First-principles data

Formula  Symmetry  Case  Method  Computed largest energy gap near the Fermi level [eV]  Computed energy gap between occupied and unoccupied states [eV]  lab value
TiO2(B)  -  N atom occupying an O lattice site (site 3 of 4), 12.5% N  PBEsol  1.171  0.075  TiO2 (TiO2 (B), C2/m): band gap = 3.0 eV (n-type)
ordered Sn0.5Si0.5O2  P21, #4  neutral O monovacancy (site 2 of 4), 24-atom cell  PBE  2.893  2.893  -
ordered Cd0.5Zn0.5O  P-4m2, #115  neutral Zn monovacancy, 32-atom cell  r2SCAN  0.601  0.000  -
SnSi7C8  Cm  -  PBEsol  1.504  1.504  -